Task: estimate the DFT-PBEsol result for Co4Si5 (P21/m).
Answer: density of states within about 0.4 eV of the Fermi level 0.404 states/eV per atom

Task: estimate the DFT-HSE06 result for the neutral Cu vacancy (V_Cu) in Al2CuCo3 (P4mm) (24 atoms per supercell).
Answer: density of states within about 0.4 eV of the Fermi level 0.295 states/eV per atom, spin polarisation near the Fermi level -18.39 %, net spin moment of the cell 18.92 μB and largest spin moment on one atom 1.905 μB

Q: What does DFT-PBEsol give for the neutral In vacancy (V_In) (site 1 of 2) in In3Zr (I4/mmm) (36 atoms per supercell)?
A: The density of states within about 0.4 eV of the Fermi level is 0.492 states/eV per atom.

Q: What does r2SCAN+rVV10 give for a Ru-for-Co substitution (Ru_Co) (next to 8 Si) in Co3MoSi5 (I-4m2) (1 out of 12)?
A: The density of states within about 0.4 eV of the Fermi level is 0.289 states/eV per atom.